[PBEsol] AuCu₂In₄ [C2/m, monoclinic], (100) face, 7.1 Å thick: electronic density of states near the Fermi level (within about 0.2 eV) = 0.346 states/eV per atom
[r²SCAN] Sr₂PdAuIn₄ [Amm2, orthorhombic], Pt on the Pd site, 1 out of 4: electronic density of states near the Fermi level (within about 0.4 eV) = 0.384 states/eV per atom